{"formula": "ordered Sn0.125Si0.875", "sg": "Cm, No. 8", "xc": "PET-OMat-S (machine-learned potential)", "volume [Å³/atom]": 22.1}
{"formula": "ordered KTa0.5Nb0.5O3", "sg": "Fm-3m, No. 225", "case": "at p = 2.5 GPa", "xc": "DFT-PBEsol", "volume [Å³/atom]": 12.5}